At the PET-OMat-S+D3(BJ) (machine-learned potential) level, rhombohedral Sb2Se2Te (R-3m) shows a lowest optical phonon at the zone centre (negative if imaginary) of 61.72 cm⁻¹.
According to DFT (r2SCAN), orthorhombic PbMoS4 (Cmmm) has a density of states within about 0.2 eV of the Fermi level of 0.428 states/eV per atom.